DFT results

Crystal & Symmetry & Method & VRH shear modulus G [GPa] & Hill-averaged Young's modulus [GPa] & Elastic stiffness constant C$_{11}$ [GPa] & Elastic stiffness constant C$_{12}$ [GPa] & Elastic stiffness constant C$_{13}$ [GPa] & Elastic stiffness constant C$_{33}$ [GPa] \\
\hline
WHf$_3$S$_4$Se$_4$ & R3m & SevenNet-l3i5 (machine-learned potential) & 16.74 & 43.88 & 64.37 & 28.74 & 24.35 & 64.76 \\